CoCuAl (space group F-43m) by LDA => net spin moment 0.00 μ_B/atom
MnP<sub>2</sub>SnSe<sub>6</sub>, freestanding sheet by HSE06 => net spin moment 0.50 μ_B/atom
Ni<sub>2</sub>Cu<sub>3</sub> (space group Immm), (001) surface plane, 12.7 Å film by PBE (remark: doubtful) => net spin moment 0.05 μ_B/atom
LiCoF4 (space group P21/c), (010) surface, 7.2 Å film by PBE+U (remark: not the ground state) => net spin moment 0.67 μ_B/atom
CoFe (space group Pm-3m), (110) surface plane, 5.9 Å film by PBE => net spin moment 2.24 μ_B/atom
RhCo, (100) thin film, about 8 Å thick ({0001} on the underlying hexagonal axes), with Ni for the outermost Co by AM05 => net spin moment 0.92 μ_B/atom
Fe<sub>2</sub>CoPd (space group P4/mmm), (110) surface plane, 3.8 Å film by PBEsol => net spin moment 2.00 μ_B/atom
face-centered cubic Co by LDA => net spin moment 1.64 μ_B/atom; vs experiment: saturation moment per atom 1.7 μB (fcc, approximate value)
Fe<sub>2</sub>CoNi (space group Imm2), (100) surface plane, 4.9 Å film by r2SCAN => net spin moment 2.12 μ_B/atom
bcc Fe, (001) surface plane, 8.5 Å film by PBE => net spin moment 2.67 μ_B/atom
KFe2As2 (space group I4/mmm), (101) surface, 7.2 Å film by PBE => net spin moment 0.65 μ_B/atom
MnPSe<sub>3</sub> (space group R-3), freestanding sheet, 1 layer by rev-vdW-DF2 (remark: not the ground state) => net spin moment 0.91 μ_B/atom
Mn3Sn (space group P63/mmc) by r2SCAN => net spin moment 2.31 μ_B/atom
Fe2O3 (space group R-3c), (10-11) surface, 5.8 Å film by r2SCAN => net spin moment 1.33 μ_B/atom
VSnS<sub>4</sub> (space group P2/m), freestanding sheet, 2 layers by HSE06 => net spin moment 0.17 μ_B/atom
Sr<sub>2</sub>FeO<sub>4</sub>, (001) thin film, about 12 Å thick (on the ordered crystal's own axes), with Cd for the outermost Sr by PBEsol => net spin moment 0.46 μ_B/atom